r2SCAN predicts that the (100) face of Co3 Si1 [Pmmn, No. 59] (7.9 Å thin film) has a theoretical band gap of 0.0 eV. Measurements on bulk Co3 Si1 (phase not stated) find a band gap of 0 eV (metallic, no gap).
HSEsol+SOC predicts that the (11-20) surface of Sc3Sb2S [P-3m1] (7.8 Å film) has a workfunction of 3.9 eV.
PET-OMat-S (machine-learned potential) gives Cd3 S5 Zn2 [Cm, No. 8] a ΔE_f of -0.7 eV/atom.
r²SCAN+D4 predicts that a neutral vacant Cl site in Cl1 Cs1 F2 [R-3m, No. 166] (supercell size: 32 atoms) has a total spin magnetic moment of the cell of 1 μB and a largest local magnetic moment (spin contribution) of 0.245 μB.
PBEsol gives Co1 Fe2 Ni3 [Cmmm, No. 65] an aggregate compressional wave velocity V_P of 6.381 km/s, a polycrystalline shear wave velocity of 3.476 km/s and a Debye characteristic temperature from elastic data of 524.2 K.
PBEsol predicts that the (001) face of As3 Ta1 W1 [C2/m, No. 12] (8.0 Å thin film) has a workfunction of 4.5 eV.
rVV10 gives a Cd-on-Nb substitution (site 1 of 2) in NbS3-I (site fraction 1/8) a substitutional energy of 2.9 eV.
MACE-MPA-0 (machine-learned potential) gives Ge2 K2 O7 Pb2 [P-3, No. 147] a G_VRH of 18.96 GPa, an E_VRH of 48.79 GPa, a single-crystal elastic constant C11 of 80.13 GPa, a single-crystal elastic constant C12 of 33.87 GPa, a single-crystal elastic constant C13 of 14.33 GPa and a single-crystal elastic constant C33 of 64.36 GPa.
HSE06 gives a neutral vacant Rb site in Cd1 Cs1 Hg1 Rb1 Sb2 [P3m1, No. 156] (supercell size: 24 atoms) a theoretical HOMO-LUMO energy gap ΔE_HL of 0.000 eV.
HSE12 predicts that a (100) film of Rb2NaMnF6 (about 12 Å thick, with H for the outermost F) has a largest local magnetic moment (spin contribution) of 3.605 μB.
MACE-MPA-0+D3(BJ) (machine-learned potential) predicts that the (010) face of As1 In5 Sb4 [Cm, No. 8] (9.1 Å thin film) has a surface energy per unit area of 0.6 J/m2.
PBEsol+D3(BJ) gives an atomically thin sheet of Mg1 O6 Si2 Sn1 [R3, No. 146] (2L) (remark: doubtful) a conduction band minimum below the vacuum level of 0.9 eV.